Compound	Case	Theory	S Hirshfeld charge [e]	Hirshfeld charge on the N-methylamido ligand [e]	Hirshfeld group charge of the methylethylamido (NMeEt) ligand [e]	Hirshfeld spin population on the S atom	Hirshfeld Nα − Nβ on the methylamido fragment	Spin population on the NMeEt fragment from Hirshfeld analysis
gaseous S(NHMe)(NEtMe)⁺	doublet, cation of: (ethylmethylamido)(methylamido)sulfur	ωB97X-D3(BJ)	0.34	0.20	0.46	0.39	0.06	0.56